| crystal | symmetry | theory | bulk modulus K [GPa] |
|---|---|---|---|
| 1T-HfTe₂ | - | r2SCAN+D4 | 25 |
| Pb1 Tm1 Zr2 | Cmcm, No. 63 | DFT-r2SCAN | 79 |
| O7 Sb2 Sr2 | Imma, No. 74 | r2SCAN+U | 149 |
| Al2 Co3 Fe1 | P-3m1, No. 164 | r2SCAN+rVV10 | 198 |
| Ca3Ga2Ge4O14 | C2 | DFT-r2SCAN | 117 |
| Mg2ZnSe2S | Cmc21 | DFT-r2SCAN | 58 |
| Mg2ScO3 | Immm | DFT-r2SCAN | 163 |
| YMgGa | P-62m | DFT-r2SCAN | 64 |